| compound | symmetry | system | theory | result |
|---|---|---|---|---|
| GaAsO3 | P-1 | (001) surface | r2SCAN+rVV10 | VBM depth below vacuum 6.54 eV |
| Sc3C2 | C2/m | - | r2SCAN meta-GGA | atomic volume 15.8 Å3/atom |